Calculated properties

| Crystal | System | Method | Remark | van der Waals surface coverage | Largest opening diameter [Å] | ⟨z_top⟩ of the adsorbed molecules relative to the surface [Å] |
|---|---|---|---|---|---|---|
| a-Al2O3 with an OH site density of 7.2 sites/nm² | inhibitor layer of octylphosphonic acid (bound by OctPO3H2 → OctPO3H2*), 1.11 nm² supercell, coverage of 0.9 molecules/nm² | r2SCAN+rVV10 | one patch of a glass that a learned potential made; some protons have moved; the slab has a lower form | 0.54 | 5.2 | 4.7 |